Calculated properties

We ran r2SCAN meta-GGA on ordered Hf0.6Zr0.4N [R-3m, rhombohedral] (pressurized to 4 GPa) and found that its N(E) within ~0.2 eV of EF is 0.314 states/eV per atom.

We ran GFN1-xTB (tight binding) on ordered Sn0.125Ge0.625Si0.25 [P3m1, trigonal] (uniaxial [0001] strain of -1%) and found that its N(E) within ~0.2 eV of EF is 0.104 states/eV per atom, its E(ε) − E(0) is 0.869 meV per atom and its applied uniaxial stress (σ > 0 for tension) is -1.108 GPa.

When MnAs [Pnma] is calculated with optB88-vdW, the N(E) within ~0.2 eV of EF is 0.620 states/eV per atom, the spin polarization near the Fermi level is -24.96 % and the maximum site-projected spin moment is 1.897 Bohr magnetons. When MnAs (NiAs type, P63/mmc) is measured, the ordered moment is 3.5 μB (powder, for Mn, 130 K, magnetic form factor extrapolated to zero scattering vector, neutron diffraction).

We ran revPBE on YPb2Ge2 [P-3m1] and found that its N(E) within ~0.2 eV of EF is 0.368 states/eV per atom.

When L10 PdHg is calculated with GGA-PBE, the N(E) within ~0.2 eV of EF is 0.282 states/eV per atom and the mean carrier speed at the Fermi energy is 9.368 10⁵ m/s.

We ran PW91 on NbCr2MoN4 [Pmm2, orthorhombic] and found that its N(E) within ~0.2 eV of EF is 0.499 states/eV per atom.

We ran GGA-PBE on CoNiSi2 [P4/mmm, tetragonal] (constrained to the CoPtSi2 lattice) and found that its N(E) within ~0.2 eV of EF is 0.642 states/eV per atom, its mean carrier speed at the Fermi energy is 3.731 10⁵ m/s, its spin polarization near the Fermi level is -38.18 % and its maximum site-projected spin moment is 0.487 Bohr magnetons.

When ThAu [Cmcm] (-3% biaxial strain in the (001) plane) is calculated with r2SCAN meta-GGA, the N(E) within ~0.2 eV of EF is 0.979 states/eV per atom, the mean carrier speed at the Fermi energy is 3.504 10⁵ m/s, the E(ε) − E(0) is 17.82 meV per atom and the mean in-plane stress (negative in compression) is -3.812 GPa.